Formula & Space group & Case & Theory & Remark & Result \\
\hline
Hf3Ti2S4Se6 & Cm & sheet, 1 layer & r2SCAN+D3(BJ) & - & mean nearest-neighbour distance 2.530 Å; geometric thickness (center to center of the outermost atoms) 3.215 Å; length of lattice vector a 3.631 Å; lattice parameter b 31.39 Å \\
CaFeSbO$_5$ & C2/c, #15 & neutral interstitial Xe atom (Xe$_\text{i}$), 32-atom supercell, elemental reference states & HSE06 hybrid DFT & doubtful: it includes the strain energy of another functional's geometry & formation energy E$_f$ 5.84 eV \\
Au$_2$In$_3$Sb & P-4m2, #115 & Pb-on-In substitution (Pb$_\text{In}$) (site 3 of 3), dopant: Pb, 8.33% & SCAN+rVV10 & - & near-Fermi-level density of states (DOS, window half-width ≈ 0.4 eV) 0.322 states/eV per atom \\
IrGeP & Pmn2$_1$, #31 & (110) surface plane, t$_{film}$ = 10.1 Å & HISS & doubtful & workfunction 5.09 eV \\